Formula & System & Method & Remark & Ce segregation energy relative to the film centre, negative when favourable [eV per Ce] \\
\hline
free-standing Hf₀.₅Zr₀.₅O₂ slab (parent phase: polar orthorhombic Pca21, orientation: (100), cation layers: 6) & polar axis c, Hf and Zr in alternate planes, 1×2 cell, bare, doped with 1 Ce for Hf per 51 Å² cell, dopants in the second cation layer at the face with the lower vacuum level before doping & r2SCAN+rVV10 & this method missed its lab check & -0.072 \\